DFT results

According to DFT (PBEsol), Al2NP in No. 160 ((0001) biaxial strain, ε_∥ = +2.4%, ε_⊥ = 0) has an average distance from each atom to its closest neighbor of 2.050 Å, a shortest P–neighbor distance in the first coordination shell of 2.277 Å and a longest center-to-vertex distance in the P coordination polyhedron of 2.365 Å.
At the DFT (PBEsol) level, CaGaN in P4/nmm (+1.6% biaxial strain in the (001) plane, other dimensions held) shows an average distance from each atom to its closest neighbor of 2.025 Å, a shortest N–neighbor distance in the first coordination shell of 1.846 Å and a longest center-to-vertex distance in the N coordination polyhedron of 1.846 Å.
At the DFT (PBEsol) level, Pt3Fe3Co2 in No. 115 (fixed Mn3Fe3Co2 cell) shows an average distance from each atom to its closest neighbor of 2.396 Å and a mean distance d_avg of the 8 nearest atoms from the Pt site of 2.443 Å.
According to DFT (PBEsol), Ba2ZrPbO6 in No. 123 (fixed Ba2TiPbO6 cell) has an average distance from each atom to its closest neighbor of 2.223 Å and a mean distance d_avg of the 6 nearest atoms from the Zr site of 2.053 Å.
According to DFT (PBE), TiTa8AlC6 in No. 187 (-1% [11-20] uniaxial strain) (remark: doubtful: the cells may differ in a second way, such as a distortion that only some of them made, so their differences needn't come from the stated change) has an average distance from each atom to its closest neighbor of 2.282 Å and a shortest Ti–neighbor distance in the first coordination shell of 2.958 Å.
According to DFT (PBE), Sr2RuSnO6 in C2/m (+2% biaxial strain in the (100) plane, other dimensions held) has an average distance from each atom to its closest neighbor of 2.145 Å, a shortest O–neighbor distance in the first coordination shell of 2.038 Å and a longest center-to-vertex distance in the O coordination polyhedron of 2.141 Å.
According to DFT (PBE), PbB2GeO6 in No. 148 ((0001) biaxial strain, ε_∥ = -1.5%, ε_⊥ = 0) has an average distance from each atom to its closest neighbor of 1.549 Å, a shortest B–neighbor distance in the first coordination shell of 1.380 Å and a longest center-to-vertex distance in the B coordination polyhedron of 1.380 Å.
At the DFT (PBEsol) level, InGa2As3 in No. 156 (fixed InGa2P3 cell) shows an average distance from each atom to its closest neighbor of 2.386 Å and a mean distance d_avg of the 4 nearest atoms from the As site of 2.421 Å.